First-principles data

orthorhombic germanium(IV) sulfide (space group Ibam) | r2SCAN+rVV10 | density: 2.94 g/cm³ | energy above competing phases: 39 meV/atom | cohesive energy: 3.77 eV/atom [measured: GeS2 (orthorhombic, Fdd2): density = 3.01 g/cm³ (298 K); GeS2 (phase not stated): cohesive energy = 3.63 eV per atom (heats of formation)]
Li2H (space group R-3m) | anisotropic Eliashberg theory in PBEsol | superconducting temperature by anisotropic Eliashberg theory: 2.2 K
cubic CdSc$_2$S$_4$ (space group Fd-3m) | DFT-HSE06 | calculated band gap: 1.97 eV [measured: optical gap = 2.3 eV (spinel, optical absorption)]
Pb4SeBr6 (space group Cm) | r2SCAN+rVV10 | calculated band gap: 2.33 eV [measured: Pb4SeBr6 (Imm2): optical gap = 1.6 eV (reflection spectra)]